First-principles data

Compound & Symmetry & Case & Functional & Remark & Result \\
\hline
AuVO2 & R-3m & spins alternating (0001) planes & DFT (LDA) & - & net magnetic moment μ 0.00 μB per atom \\
Cs$_2$Au$_2$I$_3$Cl$_3$ & #42 & - & DFT-PBE & - & E$_{form}$ -0.95 eV per atom \\
CoWP & #62 & -0.5% (001) biaxial strain & SevenNet-l3i5 (machine-learned potential) & - & strain energy per atom 0.573 meV atom⁻¹; mean in-plane stress σ$_∥$ (positive = tensile) -1.496 GPa \\
In$_2$GaN$_3$ & #6 & uniaxial ε_[010] = +2.4%, ε$_⊥$ = 0 & DFT-PBEsol & - & average nearest-neighbor distance 2.048 Å; minimum first-shell distance around Ga 1.966 Å; first-shell Ga bond distance (max.) 2.040 Å \\
Ge$_2$SiN$_4$ & #9 & at 4 gigapascals & PBE+D3(BJ) & doubtful & directional harmonic mean hole mass ⟨1/m$_h$*⟩⁻¹ 1.311 m_0 \\
LaLuO3 & P3m1 & - & PBE+D3(BJ) & - & directional harmonic mean hole mass ⟨1/m$_h$*⟩⁻¹ 5.043 m_0 \\
HfSnSe$_2$S$_2$ & - & sheet, ε$_{yy}$ = +1.6%, other strain components zero, y in-plane and ⊥ shortest lattice vector & DFT-HSE06 & - & theoretical band gap 0.28 eV \\
HfZr3Ti2N6 & Amm2 & -3% biaxial strain in the (001) plane & DFT-r2SCAN & - & lattice parameter a 4.350 Å; cell parameter along the b axis 4.349 Å; c lattice constant 13.68 Å; mass density 8.112 g/cm3; average nearest-neighbor distance 2.167 Å; minimum first-shell distance around N 2.131 Å \\